Dy2MgSe4 [#227] was studied in GGA-PBEsol, where its Hubbard-I promotion energy of an f electron into empty conduction states equals 5.2 eV.
Within GGA-PBEsol, TbVO4 [I41/amd] is found to have a Hubbard-I promotion energy of an f electron into empty conduction states of 3.7 eV.
Within GGA-PBEsol, Ca3EuO4 [#123] is found to have a Hubbard-I promotion energy of an f electron into empty conduction states of 0.8 eV.
NaTmTe2 [R-3m] was studied in GGA-PBEsol, where its Hubbard-I promotion energy of an f electron into empty conduction states equals 6.1 eV.